compound	symmetry	system	functional	remark	result
hydrogenated amorphous silicon carbide (SiC:H) with 42% H (modelled as Si40C44H60)	-	reaction Si-C + HBr → Si-Br + H-C of one molecule with one Si-C bond, at one 1.88 Å bond picked as typical, with the attacked Si bonded to 4 C, and the leaving C to 2 H and 2 Si at angles of 107°, 108° and 111° to the bond	PBE0-D3(BJ) on r²SCAN+rVV10 geometries	the glass is a bond-switching model	calculated Eg (Γ point, unreacted cell without the molecule) 4.32 eV; calculated Γ-point band gap of the supercell in the pre-reaction complex 4.31 eV; calculated HOMO–LUMO gap of the product cell at Γ 4.34 eV
amorphous oxide with a metal composition of In:Ga:Zn = 3:1:1	-	O atom (of a hydroxyl; neighbours In at 2.23 Å (which has 6 O), In at 2.24 Å (6 O), Zn at 2.34 Å (6 O); H at 0.974 Å; 0.97 Å from the defect) at interstitial H (charge +1; as a hydroxyl; nearest metals In at 2.4 Å, Zn at 2.5 Å, Zn at 2.6 Å, In at 2.6 Å and In at 2.6 Å)	LAK ΔSCF on r²SCAN geometries	a learned potential made the glass; without the cell's charged background, about 0.2 eV higher per unit of positive charge	core-electron binding energy shift ΔCEBE of O 1s from the O mean in the defect-free film 1.21 eV
luzonite-type Ga0.75Al0.25As	-	point defect Cu_Al, an ordered alloy	HSE	this method missed its lab check on levels	luminescence band width at room temperature for capture of an electron by the defect with charge -1 0.22 eV
F-43m InP containing 6.1×10²⁰ cm⁻³ of Hg_In defects (3.12% of In sites)	-	periodic array of neutral dopants, at the undoped r2SCAN+rVV10 lattice, no spin-orbit coupling	r²SCAN	not checked against measurements	rms hole–impurity matrix element times supercell volume at momentum transfer 0.53 Å⁻¹, 0.23 eV from the band edge 80 eV Å³
ScAl7N8	Cm	Er on Al's site, an ordered alloy, on the 2a site with 4 N neighbours at a mean 1.91 Å	HSE	this charge state isn't settled	nearest-neighbour Er–N distance, charge state 0 2.16 Å; displacement of Er from the lattice site in charge state 0 0.06 Å
amorphous In-Ga-Zn oxide (In:Ga:Zn = 10:1:1)	-	O atom (bonded to 4 In; 2.92 Å from the defect) at an O vacancy (charge +2; the missing O was bonded to 4 In; nearest metals In at 2.2 Å, In at 2.4 Å, In at 2.7 Å, In at 2.8 Å and In at 3.5 Å)	r²SCAN	not checked against measurements; a learned potential made the glass; without the cell's charged background, about 0.2 eV higher per unit of positive charge; with the core hole its sign may differ	ΔEB(O 1s, initial state) with respect to the pristine-film O average 0.39 eV; O 1s binding energy shift in the initial-state approximation, relative to the same atom without the defect 0.38 eV
the gas-phase dissociation CoF(iPr-amd)⁺ → CoF + iPr-amd⁺ (rearranged)	-	iPr-amd: N,N'-diisopropylacetamidinato	ωB97M-V//ωB97X-D3(BJ)	not checked against measurements; a ground state's spin is unsure; spin-contaminated	0 K dissociation energy 1.92 eV
AlN(10-10) (clean surface)	-	etch step SF6(g) → 3 F (each on 1 Al) + SF3 (on 1 N) (SF6 breaking its S-F bond), 0.93 nm² cell	r²SCAN+rVV10	charges from the smooth valence density	transition-state Bader charge summed over all atoms of the incoming gas -0.31 e; sum of the Bader charges of the atoms from the gas phase (products adsorbed) -2.12 e
additional Cl atom in a-Ti42Si8N50	-	in one cell, at the most stable site, with nearby atoms Ti 2.45, Ti 2.50, Ti 2.56, Ti 2.60, N 2.78, Si 2.81 Å away	r²SCAN	a most stable site has a host atom moved to another place, and a lower one may have been missed; a learned potential made the glass	vibration frequency of the softest of the three chlorine modes in a static host 212 1/cm; second-highest of the three vibrational frequencies of Cl in the frozen host 251 1/cm; Cl vibrational frequency (frozen host, highest of three modes) 302 1/cm
otherwise H-terminated 3C-SiC(001)-(2×1) surface	-	reaction SiH3* → SiH3(g) (desorption of a radical) at a surface Si atom, a neighbouring Si bears H, 1.52 nm² cell	rev-vdW-DF2//r²SCAN+rVV10	not checked against measurements	desorption energy (E_des) 3.00 eV
the reaction Ni(CH2CHCH2)(Cp)* → Ni(CH2CHCH)(Cp)* + H* on Al/Ni-terminated NiAl(110) precovered with 22.4 Ni per nm²	-	0.94 nm² cell	harmonic transition-state theory on optB88-vdW//rev-vdW-DF2	the same calculation in rev-vdW-DF2 missed its lab check on clean surfaces' barriers; the surface itself rearranges; the layer rearranges into a higher form than its reference, and a lower one may exist; only an estimate, as no saddle converged; may be too fast, as any rise to the separated fragments isn't counted	log₁₀ of the surface reaction probability per collision from the gas phase at 300 °C 0.0
SiO2/Si(001)	-	O atom (bonded to 2 Si at 1.59 to 1.65 Å with an angle of 168°; 3.1 Å from the defect's centre; 1.0 Å into the Si from the interface) at a Si dangling bond (backed by three Si, a model of the Pb1 centre) with added O (charge +1; 0.8 Å into the Si from the interface) in a stack	HSE06 ΔSCF	atoms' shifts narrowly missed their lab check; one small model of the interface; the defect has rebonded away from its first site; includes this model's interface dipole	O 1s BE shift (reference: mean peak position inside the amorphous SiO2, defect absent) -0.85 eV
clean gold (111) surface	-	ordered monolayer of the carboxylic acid C3H6O2 (R-COOH → RCOO* + ½ H2, R = ethyl)	rev-vdW-DF2	not checked against measurements; without the herringbone reconstruction; a small difference, which magnifies errors	reaction energy ΔEr per molecule inserted into the monolayer (from 3.92 to 4.58 molecules/nm², negative if downhill) -0.3 eV; reaction energy ΔEr per molecule inserted into the monolayer (from 4.58 to 5.49 molecules/nm², negative if downhill) 0.1 eV
AlMe2(OiPr) adsorbed on θ-TaN(0001), with a full layer of NH in the places of the next N	-	coverage 1.12 per nm², intact	r²SCAN+rVV10	an idealized termination	substrate deformation energy E_def,sub 0.90 eV; deformation energy of the adsorbate 1.02 eV; interaction term of the adsorption energy, with adsorbate and surface in their deformed geometries -3.17 eV; Ec^nl contribution to E_ads -0.62 eV
reaction Ni(Me-amd)2(g) + 11 AlH(CH3)2(g) → NiAl3(s) + 2 Al(Me-amd)(CH3)2(g) + 6 Al(CH3)3(g) + 11/2 H2(g)	-	Me-amd: N,N'-dimethylacetamidinate	ωB97M(2) with measured sublimation enthalpies and rev-vdW-DF2's formation energy of the solid	the same calculation in ωB97M-V missed its lab check	heat of reaction at 298 K (ΔH) -9.59 eV
interstitial Re in amorphous Ta40W35Si25	-	relaxed from the largest voids, mean over sites	RPBE on r²SCAN geometries	the same calculation in r2SCAN missed its lab check; a learned potential made the glass; some hops end in hardly any well; other atoms move most in some hops; the glass settled further at some sites; single hops understate the barrier to diffusion	energy barrier of the most facile single hop 1.21 eV; saddle-point energy of the lowest-barrier hop relative to bulk Re 1.98 eV
stepped Ru(10-15) with one Ru atom at a depth of 2.3 Å replaced by Zr	-	-	RPBE on rescaled rev-vdW-DF2 geometries	the same calculation in rev-vdW-DF2 missed its lab check on pure metals	E_sub (Zr replacing Ru, solid Zr and Ru as references) -0.79 eV; ΔE_seg (this site minus the equivalent site at 3.9 Å depth) -0.20 eV
tetragonal Nb4N3	I4/mmm, No. 139	diffusion of interstitial tantalum	PBEsol on r²SCAN geometries	not checked against measurements	Em in the (001) plane 1.05 eV; upper limit on the migration energy for diffusion in all three dimensions 3.17 eV; highest saddle-point energy along the Ta diffusion path relative to bulk Ta 8.66 eV; true interstitial energy above the ground-state configuration on a host lattice site 0.27 eV; interstitial migration energy Em along a path that never takes a substitutional site 2.90 eV
low-density amorphous InGaZnO4 (5.53 g/cm³)	-	O atom (bonded to 1 In, 1 Ga and 2 Zn; 3.93 Å from the defect) at interstitial H (charge +1; as a hydroxyl; nearest metals In at 2.5 Å, In at 2.6 Å, Ga at 2.9 Å, In at 3.2 Å and In at 3.5 Å)	r²SCAN	such values missed their lab check; a learned potential made the glass	C_Q (e²qQ/h) of ¹⁷O 2.57 MHz; electric field gradient asymmetry parameter 0.30
cubic rhodium aluminide	Pm-3m, No. 221	point defect Zn_Al	r²SCAN	not checked against measurements	dissolution energy of Zn with elemental bulk Zn and Al as reference states 0.84 eV
amorphous oxide with a metal composition of In:Ga:Zn = 3:2:1	-	Ga atom (bonded to 4 O; 2.96 Å from the defect) at an O vacancy with one H 2.8 Å away (charge -1; as H on metal; the missing O was bonded to 4 In; the metals nearest to the vacant site are In at 1.7 Å, In at 2.0 Å, In at 2.2 Å, In at 2.4 Å and Ga at 3.4 Å)	LAK on r²SCAN geometries	such values missed their lab check; a learned potential made the glass; it may ionize in a larger cell; metals trap two of the electrons, and in HSE06 such forms are almost never as stable as charge +1	⁷¹Ga quadrupolar coupling constant C_Q 16.7 MHz
HCl* → Cl* + H* on Si-terminated Mo3Si(110) with 11.8 O/nm² precoverage	-	1.35 nm² cell	rev-vdW-DF2	this method missed its lab check on clean surfaces' barriers; the surface itself rearranges; an adsorbed state may be short-lived; the layer has a lower arrangement that the search missed	activation energy from the adsorbed reactant 0.75 eV
amorphous ternary oxide containing indium and zinc in a mole ratio of 5 to 1	-	In atom (bonded to 6 O; 3.26 Å from the defect) at interstitial H (charge -1; as a hydroxyl; nearest metals Zn at 2.5 Å, In at 2.6 Å, In at 2.9 Å, In at 2.9 Å and In at 3.0 Å)	HSE06 on r²SCAN geometries	such values missed their lab check, which had only other elements; a learned potential made the glass; it may ionize in a larger cell; metals trap two of the electrons, and in HSE06 such forms are almost never as stable as charge +1	¹¹⁵In quadrupole coupling C_Q (eQV_zz/h) -307 MHz
2H-molybdenum disulphide	-	C_S-Ti_Mo associate, 2H polytype, at the measured lattice, charge 0, atom: S with 1 C at 2.01 Å, 2 Mo at 2.42 Å and 1 Ti at 2.43 Å, 2.0 Å from the defect	r²SCAN	-	S Bader charge q (ground state) -0.45 e; shift in the QTAIM atomic charge of S from its value in the defect-free crystal 0.18 e
β-ZrF4(100) + 1 ZrF4 unit	-	reaction Zr(CF3COO)4* → Zr(CF3COO)4(g) at the added Zr atom (originally bonded to 6 F), 1.54 nm² cell	HSE06-D3(BJ)//r²SCAN+rVV10	not checked against measurements; a state may be metastable	energy to desorb the etch product 3.13 eV
aqueous cleavage of the Si-O bond of Si(OH)3-OAs(OH)2 (a cluster model of arsenic-doped oxide) by two HF	-	3 further explicit waters, etchant at 1 mol/L, its parts already together, associative path	r²SCAN-D4/SMD//B3LYP-D4	this method missed its lab check; the change with temperature is unreliable	log10 of the pseudo-first-order Eyring rate constant per bond in s⁻¹ at 80 °C and 1 mol/L preassociated etchant 4.0
protonolysis reaction ZrCl4(g) + HBr(g) → ZrBrCl3(g) + HCl(g)	-	-	ωB97M-V//ωB97X-D3(BJ)	this method missed its lab check on transition metals' reaction enthalpies	enthalpy of reaction at 298 K 1.8 kJ mol⁻¹; ΔGr at 1 bar and 100 °C -1.3 kJ mol⁻¹; ΔGr at 1 bar and 200 °C -2.0 kJ mol⁻¹; ΔGr at 1 bar and 300 °C -2.6 kJ mol⁻¹; ΔGr at 1 bar and 400 °C -3.2 kJ mol⁻¹
(0001) face of β-Si3N4 with 6.0 × 10¹⁴ OH/cm² and 6.0 × 10¹⁴ NH/cm²	-	recoil ejection of H from the surface, kick along the outward normal to the H atom, which has 1 H-N bond to the surface and lies 0.69 Å below the highest atom, 1.50 nm² cell at 0 K	r²SCAN molecular dynamics	not checked against measurements	estimated final outward KE of ejected H following a recoil of 5.403 eV 0.21 eV; estimated final outward KE of ejected H following a recoil of 7.103 eV 2.00 eV
aluminum adatom on zinc (0001)	-	-	r²SCAN+rVV10	this method missed its lab check on metal adatoms	adsorption energy referenced to the isolated gas-phase atom (negative if bound) -2.149 eV
bixbyite yttria	-	Ca_Y-Ca_Y associate, charge -1, spin 1/2, on the Y site with 6 O at a mean 2.28 Å and the Y site with 6 O at a mean 2.28 Å, about C1 symmetry, nucleus: Ca with 6 O at 2.24 to 2.63 Å, part of the defect, 2.63 Å from the atom with the most spin	DD-PBE0 on HSE06 geometries	this charge is never the stable one	eQV_zz/h for ⁴³Ca -2.34 MHz; Voronoi atomic spin population ρ 0.003 electrons
rutile GeO2 (P42/mnm) with Hf on 6.25% of the Ge sites (2.2×10²¹ cm⁻³)	-	periodic array of neutral dopants, at the undoped r2SCAN lattice, no spin-orbit coupling	HSE06 on r²SCAN geometries	not checked against measurements	electron–dopant scattering potential (rms matrix element × cell volume) for states 0.90 Å⁻¹ apart and 1.89 eV from the band edge 19 eV Å³
anatase titania	-	diffusion of interstitial nitrogen, path: the lowest for long-range travel within one plane, charge -1	r²SCAN	not checked against measurements	barrier height for migration 2.04 eV; migration volume (positive if pressure raises the barrier) -0.4 Å3; rate of change of the diffusion barrier with equibiaxial tensile strain in the (001) plane 23 meV/%; smallest signed change in migration barrier per unit tensile strain over all orientations, uniaxial stress along [100] -21 meV/%; upper limit over orientations of the slope of hopping barrier versus tensile strain, uniaxial loading along [100] 39 meV/%